Within GGA-PBE, Na2MgGe (space group Cmcm) is found to have a net magnetic moment μ of 0.00 Bohr magnetons per atom.